- 1T-NbSe2: r²SCAN+D3(BJ) DOS within ~0.4 eV of EF 0.539 states/eV per atom
- AuTa4C2P [No. 187], neutral antisite C on the Au sublattice (C_{Au}), 32-atom cell, from the pure elements: PET-OMAD-S (machine-learned potential) E_f 3.66 eV
- NbTaSc2Ge2, thin (001)-oriented layer, about 15 Å thick: DFT-HSE06 DOS within ~0.2 eV of EF 0.699 states/eV per atom
- Y2PdGe [P21/m], (110) surface, 10.0 Å film: DFT-PBEsol calculated E_gap 0.00 eV